Calculated properties

FeCo2Pt3 (P4/mmm) by DFT (PBEsol) (remark: without LO-TO splitting) => highest Γ-point phonon frequency 263 cm⁻¹
Si3GeSn2 (Imm2) by MACE-MPA-0 (machine-learned potential) (remark: without LO-TO splitting) => highest Γ-point phonon frequency 367 cm⁻¹
Fe2CoNi (P4/mmm) by DFT (PBEsol) (remark: without LO-TO splitting) => highest Γ-point phonon frequency 258 cm⁻¹
ScVNO (R3m) by PET-OMAD-S (machine-learned potential) (remark: without LO-TO splitting) => highest Γ-point phonon frequency 649 cm⁻¹
ordered Cd0.4Zn0.6S0.6Se0.4 (R3m) by PET-OMat-S (machine-learned potential) (remark: without LO-TO splitting) => highest Γ-point phonon frequency 310 cm⁻¹
WTiIr2O8 (Immm) by DFT (PBEsol) (remark: without LO-TO splitting) => highest Γ-point phonon frequency 745 cm⁻¹
NaScZn4N4 (P2/m) by DFT (PBEsol) (remark: without LO-TO splitting) => highest Γ-point phonon frequency 585 cm⁻¹
CoNiGeSi (Pmn21) by PET-OMat-S (machine-learned potential) (remark: without LO-TO splitting) => highest Γ-point phonon frequency 398 cm⁻¹
TiZrCN (P4/mmm) by DFT (PBEsol) (remark: without LO-TO splitting) => highest Γ-point phonon frequency 614 cm⁻¹
Fe2Ni3 (C2/m) by EAM (force field) (remark: without LO-TO splitting) => highest Γ-point phonon frequency 420 cm⁻¹
BiSbI6 (P312) by PBE+D3(BJ) (remark: without LO-TO splitting) => highest Γ-point phonon frequency 151 cm⁻¹
Nb3Al8 (C2/m) by PET-OMat-S (machine-learned potential) (remark: without LO-TO splitting) => highest Γ-point phonon frequency 343 cm⁻¹
PtPb4 (Ccce) by DFT (PBEsol) (remark: without LO-TO splitting) => highest Γ-point phonon frequency 119 cm⁻¹
ordered AlAs0.2Sb0.8 (R3m) by PET-OMat-S (machine-learned potential) (remark: without LO-TO splitting) => highest Γ-point phonon frequency 347 cm⁻¹
CdHgZnTe3 (Imm2) by PET-OMat-S (machine-learned potential) (remark: without LO-TO splitting) => highest Γ-point phonon frequency 164 cm⁻¹
Ag3Al4 (C2/m) by MACE-MPA-0 (machine-learned potential) (remark: without LO-TO splitting) => highest Γ-point phonon frequency 267 cm⁻¹
MoCoNiSi3 (R3m) by PET-OMat-S (machine-learned potential) (remark: without LO-TO splitting) => highest Γ-point phonon frequency 360 cm⁻¹
ordered HgS0.5Se0.5 (P3m1) by Stillinger-Weber (force field) (remark: without LO-TO splitting) => highest Γ-point phonon frequency 339 cm⁻¹
NbWMo2 (Cmmm) by DFT (PBEsol) (remark: without LO-TO splitting) => highest Γ-point phonon frequency 254 cm⁻¹
Co3Cu2 (Immm) by MEAM (force field) (remark: without LO-TO splitting) => highest Γ-point phonon frequency 277 cm⁻¹
NbMoSe4 (Pmma) by PBE+D3(BJ) (remark: without LO-TO splitting) => highest Γ-point phonon frequency 325 cm⁻¹
W3Ge2Si4 (C2/m) by PET-OMat-S (machine-learned potential) (remark: without LO-TO splitting) => highest Γ-point phonon frequency 408 cm⁻¹
TiWN (P3m1) by DFT (PBE) (remark: without LO-TO splitting) => highest Γ-point phonon frequency 587 cm⁻¹
BiSbSeTe2 (Pm) by PET-OMAD-S+D3(BJ) (machine-learned potential) (remark: without LO-TO splitting) => highest Γ-point phonon frequency 164 cm⁻¹